Computed values

Compound & Case & Method & Remark & Result \\
\hline
clean bixbyite In2O3(111) surface & Ti atom (in Cl3Ti; bonded to 3 Cl, and to 3 O of the surface) of reacted TiCl4 (split into Cl3Ti (on In and O) and Cl (on In)), θ = 0.56 nm⁻² & PBEsol ΔSCF on r2SCAN+rVV10 geometries & its lab check passed, but had no case like this; its calibration, in a metal, may not carry over; other products may be lower; less sure, as electrons probably drifted into a level that the hole pulls down; less sure for a transition metal in a compound & BE(Ti 2p3/2) relative to E_vac of the surface prior to adsorption (single-line experimental calibration) 462.62 eV \\
TiN(001)–amorphous ZrO2–TiN(001) junction with O added at an areal density of 5.2 nm⁻² & Ti atom (bonded to 5 N at 1.92 to 2.14 Å; 2.2 Å from the defect's centre; 0.3 Å into the electrode from the electrode's outer plane) at an O vacancy (1.9 Å into the amorphous ZrO2 from the electrode's outer plane) in a stack & LAK ΔSCF on r2SCAN geometries & atoms' shifts narrowly missed their lab check; one small model of the interface; a lower structure may be missing & Ti 2p3/2 XPS peak position in binding energy (E_F = 0, calibrated to one measured peak) 455.20 eV; Ti 2p BE shift vs. the mean BE inside the defect-free electrode 0.23 eV \\
monoclinic HfO2(010) between TiN(001) electrodes with 7.5 more O per nm² & Ti atom (bonded to 5 N at 2.06 to 2.14 Å and 1 O at 2.10 Å; bonded to the added O; 2.3 Å into the electrode from the electrode's outer plane) at interstitial O (0.3 Å into the electrode from the electrode's outer plane) in a stack & LAK ΔSCF on r2SCAN geometries & atoms' shifts narrowly missed their lab check; one small model of the interface; includes a wider rearrangement of the stack; atoms move off their sites & Ti 2p3/2 XPS peak position in binding energy (E_F = 0, calibrated to one measured peak) 455.39 eV; Ti 2p BE shift vs. the mean BE inside the defect-free electrode 0.37 eV \\
bare anatase TiO2(101) & surface Ti atom (bonded to 5 O, and to O of the adsorbate; 0.7 Å below the adsorbate-free surface's top heavy atom) beside intact adsorbed hexafluoroacetylacetone (enol), coverage 0.86 per nm² & HSE06 ΔSCF on r2SCAN+rVV10 geometries & its lab check passed, but had no case like this; its calibration, in a metal, may not carry over; at best metastable, as a reacted form is lower; less sure, as electrons probably drifted into a level that the hole pulls down; less sure for a transition metal in a compound & BE(Ti 2p3/2) relative to E_vac of the surface prior to adsorption (single-line experimental calibration) 463.65 eV \\
ZnO(10-10) (wurtzite), hydroxylated, with 3.0 terminal OH/nm², 3.0 bridging OH/nm² and 3.0 H2O/nm² & Ti atom (in C9H21O3Ti; bonded to 3 O, and to O of the surface) of the adsorbed product of the step O-H* + Ti(OiPr)4 → O-Ti(OiPr)3* + iPrOH, θ = 0.75 nm⁻² & PBEsol ΔSCF on r2SCAN+rVV10 geometries & its lab check passed, but had no case like this; its calibration, in a metal, may not carry over; the product may have lower forms; less sure, as electrons probably drifted into a level that the hole pulls down; less sure for a transition metal in a compound & BE(Ti 2p3/2) relative to E_vac of the surface prior to adsorption (single-line experimental calibration) 460.96 eV \\
TiN(001)–amorphous Ta2O5–TiN(001) junction with O added at an areal density of 5.2 nm⁻² & Ti atom (bonded to 5 N at 1.93 to 2.13 Å; 2.2 Å from the defect's centre; in the electrode's outer plane) at an O vacancy (1.9 Å into the amorphous Ta2O5 from the electrode's outer plane) in a stack & LAK ΔSCF on r2SCAN geometries & atoms' shifts narrowly missed their lab check; one small model of the interface; a lower structure may be missing & Ti 2p3/2 XPS peak position in binding energy (E_F = 0, calibrated to one measured peak) 455.51 eV; Ti 2p BE shift vs. the mean BE inside the defect-free electrode 0.59 eV \\
bare C54-phase TiSi2(001) & surface Ti atom (bonded to H and 8 Si, and to C of the adsorbate; level with the adsorbate-free surface's top heavy atom; one of 2 alike) beside intact adsorbed Ti(OiPr)4, θ = 0.64 nm⁻² & RPBE ΔSCF on r2SCAN+rVV10 geometries & its lab check passed, but had no case like this; the thin slab distorts; the surface is metastable, as it has a lower form; its calibration, in a metal, may not carry over & BE(Ti 2p3/2) relative to the Fermi edge with single-line experimental calibration 453.80 eV \\
clean TiN(100) & surface Ti atom (bonded to 5 N, and to F of the adsorbate; 0.2 Å above the adsorbate-free surface's top heavy atom; one of 3 alike) beside reacted SF4 (split into FS (on Ti) and 3 × F (on Ti)), θ = 0.86 nm⁻² & RPBE ΔSCF on r2SCAN+rVV10 geometries & its lab check passed, but had no case like this; its calibration, in a metal, may not carry over; other products may be lower & BE(Ti 2p3/2) relative to the Fermi edge with single-line experimental calibration 455.64 eV \\